| Compound | Symmetry | System | Method | Frequency below which heat is carried in 100 nm grains (50%) [cm-1] | Frequency below which heat is carried in 100 nm grains (90%) [cm-1] |
|---|---|---|---|---|---|
| SrCaTi2N4 | P4mm | at 300 K | r2SCAN meta-GGA | 173 | 549 |